First-principles data

DFT-PBE gives W substituting for Mo (next to 6 Se) in MoSeTe (P-6m2) (1 in 8) (remark: doubtful: it includes the strain energy of another functional's geometry) a substitution energy of 0.35 eV.
WC gives an Au_{Ag} center in B11 ZrAg (P4/nmm) (1 in every 16 substituted) (remark: doubtful: it includes the strain energy of another functional's geometry) a substitution energy of -0.87 eV.
PET-MAD-S 1.6 (machine-learned potential) gives an I_{Te} center in a sheet of HfSiTe (+0.5% in-plane biaxial strain, 1 in 8 substituted) a substitution energy of 0.13 eV.
PBE+D3(BJ) gives a Br_{Se} center in PtSeTe (P3m1) (1 in every 9 substituted) a substitution energy of 0.34 eV.
DFT-PBE predicts that In substituting for Pb in α-PbF2 (Pnma) (1 in 8) (remark: doubtful: it includes the strain energy of another functional's geometry) has a substitution energy of 1.31 eV.
DFT-PBEsol gives a P_{Si} center (site 3 of 8) in SnGeSi₄ (Cm) (1 in every 24 substituted) a substitution energy of 0.09 eV.
r2SCAN+D3(BJ)-ATM gives a P_{As} center (site 1 of 4) in NbMo₃As₄ (Pm) (biaxially strained by -1% in the ordered crystal's own (001) plane, 1 out of 16) (remark: doubtful: it includes the strain energy of another functional's geometry) a substitution energy of -0.69 eV.
DFT-PBEsol predicts that Al substituting for Ge (next to 3 Ge and 1 Sn) in SnGeSi (P3m1) (1 in 8) has a substitution energy of 0.23 eV.
DFT-PBEsol gives V substituting for Ti (site 2 of 3) in Ti4Nb3Al9 (P4/mmm) (1 in 8) a substitution energy of 0.45 eV.
DFT-PBE predicts that an Y_{Ca} center (4-fold site) in Ca₂Sn (Pnma) (1 in every 16 substituted) has a substitution energy of 0.27 eV.
DFT-PBE gives an As_{Si} center (site 1 of 3) in GeSi₅ (I4̄m2) (1 in every 25 substituted) (remark: doubtful: it includes the strain energy of another functional's geometry) a substitution energy of 0.55 eV.
DFT-r2SCAN gives Ru substituting for Mo (6-fold site) in HfMoCN (P3) (1 in 9) (remark: doubtful: it includes the strain energy of another functional's geometry) a substitution energy of 1.97 eV.
DFT-PBE predicts that a Zr_{Sc} center in ScTaB₄ (Pmmm) (1 in every 4 substituted) (remark: doubtful: it includes the strain energy of another functional's geometry) has a substitution energy of 0.13 eV.
DFT (LDA) predicts that an In_{Pd} center in PdNiSi₂ (P2₁/m) (1 in every 8 substituted) (remark: doubtful: it includes the strain energy of another functional's geometry) has a substitution energy of 3.01 eV.
DFT-PBEsol predicts that Zn substituting for Ga (site 1 of 6) in Ga6PAs5 (P3m1) (1 in 18) has a substitution energy of 0.65 eV.
DFT-PBEsol gives a S_{N} center (site 6 of 6) in Hf₂ZrTa₃N₆ (P3m1) (1 in every 24 substituted) (remark: doubtful: two programs disagree under PBEsol) a substitution energy of 3.18 eV.
PBE+D3(BJ) gives a Sb_{Sn} center in CdI2-type SnSe₂ (1 in every 9 substituted) (remark: doubtful) a substitution energy of 0.61 eV.
rev-vdW-DF2 gives a Br_{S} center (next to 3 Mo) in WMoS₂Te₂ (P3m1) (1 in every 8 substituted) a substitution energy of 1.00 eV.
DFT (LDA) gives a Te_{S} center in HfZrS₂Se₂ (P3̄m1) (1 in every 8 substituted) (remark: doubtful: it includes the strain energy of another functional's geometry) a substitution energy of 1.35 eV.
DFT-PBE gives a P_{C} center (site 5 of 5) in SiC (P3m1) (1 in every 20 substituted) a substitution energy of 2.80 eV.
DFT (LDA) gives a Bi_{Sn} center (next to 6 S) in TiSn₃S₇Se (Cm) (1 in every 6 substituted) (remark: doubtful: it includes the strain energy of another functional's geometry) a substitution energy of 1.01 eV.
DFT-PBE gives a Sn_{Al} center in ScZnAlO₄ (R3m) (1 in every 4 substituted) (remark: doubtful: it includes the strain energy of another functional's geometry) a substitution energy of 5.94 eV.
PET-OMat-S+D3(BJ) (machine-learned potential) gives a P_{Se} center (next to 1 Bi and 2 Sb) in BiSbSe₂I₂ (Pmn2₁) (1 in every 8 substituted) a substitution energy of 1.31 eV.
DFT-PBEsol gives a Si_{As} center (site 3 of 3) in In₆PAs₅ (P2) (1 in every 10 substituted) (remark: doubtful: it includes the strain energy of another functional's geometry) a substitution energy of 1.50 eV.
DFT-PBE gives a Mg_{Ga} center in LiPtGa₂ (Fm3̄m) (1 in every 16 substituted) (remark: doubtful: it includes the strain energy of another functional's geometry) a substitution energy of -0.39 eV.
AM05 gives a Sb_{Sn} center (site 2 of 2) in Sn₂Si₃Ge₅ (Cm) (1 in every 6 substituted) (remark: doubtful: it includes the strain energy of another functional's geometry) a substitution energy of 0.53 eV.
DFT-PBE gives Cd substituting for Ga in AlGa3Sb4 (P-43m) (1 in 12) (remark: doubtful) a substitution energy of 0.51 eV.
DFT (LDA) predicts that a Cd_{Li} center (site 2 of 3) in layered Li₂MnO₃ (1 in every 12 substituted) has a substitution energy of 4.08 eV.
PBE+D3(BJ) gives an In_{Mo} center in WMoS₄ (Pmma) (1 in every 4 substituted) a substitution energy of 5.58 eV.
MACE-MPA-0 (machine-learned potential) gives a Cl_{N} center in Hf₃AlN (Cmcm) (1 in every 6 substituted) a substitution energy of 3.77 eV.
PET-OMat-S (machine-learned potential) gives an Al_{Ga} center in fluorite-type PtGa₂ (Fm3̄m) (1 in every 16 substituted) a substitution energy of -0.51 eV.
WC gives a C_{N} center (site 1 of 3) in GaAl₅N₆ (P31m) (1 in every 18 substituted) (remark: doubtful: it includes the strain energy of another functional's geometry) a substitution energy of 4.73 eV.